Calculated properties

r2SCAN+rVV10 gives BaSr3Pt (space group I4mm) a bulk modulus of 17 GPa. r²SCAN predicts that WMo (space group Fd-3m) has a bulk modulus of 297 GPa. r2SCAN+rVV10 gives cubic CsSnBr<sub>3</sub> a bulk modulus of 24 GPa. r²SCAN gives CaAgIn6 (space group Cmmm) a bulk modulus of 44 GPa. r²SCAN predicts that BaAlSn (space group P6<sub>3</sub>/mmc) has a bulk modulus of 40 GPa. r²SCAN gives KSrBe<sub>2</sub>(BO<sub>3</sub>)<sub>2</sub>F (space group P6<sub>3</sub>/m) a bulk modulus of 104 GPa. r²SCAN gives Y<sub>3</sub>Pd<sub>2</sub>In<sub>2</sub> (space group Cmmm) a bulk modulus of 74 GPa. r²SCAN gives CrP (space group Pnma) a bulk modulus of 86 GPa. r2SCAN+rVV10 gives MgZnSnSe<sub>4</sub> (space group I-4) a bulk modulus of 37 GPa. r²SCAN gives TaMoC (space group C2/m) a bulk modulus of 272 GPa. r²SCAN predicts that Ruddlesden–Popper Na<sub>2</sub>Eu<sub>2</sub>Ti<sub>3</sub>O<sub>10</sub> has a bulk modulus of 130 GPa. r²SCAN predicts that Y4FeZn (space group C2/c) has a bulk modulus of 47 GPa. r²SCAN gives TaNb2W2 (space group Cmcm) a bulk modulus of 230 GPa. r²SCAN predicts that ScAgAl (space group P-6m2) has a bulk modulus of 90 GPa. r²SCAN gives Mn<sub>2</sub>Rh<sub>5</sub>SiB<sub>2</sub> (space group P4/mbm) a bulk modulus of 234 GPa. r²SCAN gives MgNbMn4 (space group F-43m) a bulk modulus of 62 GPa. r2SCAN+rVV10 predicts that K2Hg3Sn2S8 (space group Aea2) has a bulk modulus of 21 GPa. r²SCAN gives Nb<sub>2</sub>MoRu (space group Fm-3m) a bulk modulus of 241 GPa. r2SCAN+rVV10 gives BaMgAgBi<sub>2</sub> (space group I-4m2) a bulk modulus of 43 GPa. r2SCAN+rVV10 gives Ga2Se2S (space group Imm2) a bulk modulus of 38 GPa. r2SCAN+rVV10 predicts that orthorhombic SiS<sub>2</sub> has a bulk modulus of 17 GPa. r²SCAN gives La<sub>2</sub>Sc<sub>2</sub>Ge<sub>2</sub>C (space group I4/mmm) a bulk modulus of 74 GPa. r²SCAN gives Ba<sub>2</sub>(C<sub>3</sub>O<sub>3</sub>N<sub>3</sub>)(OCN) (space group P-1) a bulk modulus of 47 GPa. r²SCAN gives MnAl<sub>5</sub> (space group P-62m) a bulk modulus of 78 GPa. r²SCAN predicts that ZrNbB4 (space group Immm) has a bulk modulus of 268 GPa. r²SCAN predicts that Ba<sub>6</sub>Ag<sub>5</sub> (space group Immm) has a bulk modulus of 22 GPa. r2SCAN+rVV10 predicts that Ba<sub>8</sub>IrF<sub>2</sub> (space group C2/m) has a bulk modulus of 12 GPa. r²SCAN gives V<sub>3</sub>C<sub>2</sub> (space group R-3c) a bulk modulus of 274 GPa. r²SCAN gives Ca2Cu2Au (space group C2/m) a bulk modulus of 55 GPa. r²SCAN predicts that Zr<sub>2</sub>IrCu (space group P2<sub>1</sub>/m) has a bulk modulus of 152 GPa. r²SCAN predicts that Ta2IrB2 (space group P4/mbm) has a bulk modulus of 314 GPa. r²SCAN predicts that Hf<sub>2</sub>TiGa<sub>2</sub> (space group P4/mbm) has a bulk modulus of 128 GPa.